Ra2Ca2Bi2O (I4/mmm)
functional: r²SCAN+rVV10
magnetic moment: 0.00 μB per atom

Pt2ZnSi (P63/mmc)
functional: r2SCAN meta-GGA
formation energy: -0.57 eV per atom

Mg2Ni3Si Laves phase
functional: r2SCAN meta-GGA
volume: 12.9 Å³ per atom

TlIF6 (11-20) surface (R-3), atoms: as cut, against: CdTe
functional: band alignment (HSE06, as a correction to r²SCAN+rVV10)
barrier for electrons from CdTe by HSE06: 0.28 eV
barrier for holes from CdTe by HSE06: 2.7 eV
limiting barrier from CdTe by HSE06: 0.28 eV